Calculated properties

At the DFT-r2SCAN level, the (101) surface of Ca3Al2N4 (space group C2/c) shows a surface energy per unit area of 1.17 J m-2. According to r²SCAN+rVV10, an Al₂Si₄O₁₂(001) slab (space group P1̄) has a surface energy per unit area of 0.13 J m-2. At the DFT-r2SCAN level, a CrScC₂(021) slab (space group Pmmn) shows a surface energy per unit area of 2.20 J m-2. According to DFT-r2SCAN, an ordered InSb₀.₅As₀.₅(112) slab (space group P4̄m2) has a surface energy per unit area of 0.47 J m-2. At the DFT-r2SCAN level, a CuLaTeS(102) slab (space group P2₁/c) shows a surface energy per unit area of 0.53 J m-2. According to r²SCAN+rVV10, a Bi₃Sn₃La₂(111) slab (space group Pmmm) (remark: perhaps lowered by a distortion) has a surface energy per unit area of 0.66 J m-2. At the DFT-r2SCAN level, the (110) surface of FeB2 (space group Pnma) (no spin) shows a surface energy per unit area of 2.97 J m-2. At the r²SCAN+rVV10 level, a ZnLi₂S₂(112̄0) slab (space group P3m1) shows a surface energy per unit area of 0.67 J m-2. According to DFT-r2SCAN, the (112) surface of LiCo3Ga4 (space group Pmmm) has a surface energy per unit area of 1.13 J m-2. At the DFT-r2SCAN level, a V₃P(120) slab (space group P4₂/n) shows a surface energy per unit area of 2.49 J m-2. According to DFT-r2SCAN, a PbTi₃N(130) slab (space group Cmcm) has a surface energy per unit area of 1.38 J m-2. According to r²SCAN+rVV10, the (010) surface of AgTaWO6 (space group Ima2) has a surface energy per unit area of 1.09 J m-2.